First-principles data

r2SCAN ΔSCF on r2SCAN+rVV10 geometries run on am-SiO2 with a surface OH concentration of 4.1 per nm², C atom (in C2H4; bonded to 2 H and C, and to O of the surface) of reacted C2H4 (inserted into a surface Si-O bond), adsorbate coverage of 0.69 per nm² (remark: its lab check passed, but had no case like this; one small patch, and a learned potential made the glass; the surface is metastable, as it has a lower form; other products may be lower) finished: C 1s core-level binding energy (CLBE, from the surface's pre-adsorption vacuum level, aligned to one measured peak) = 292.48 eV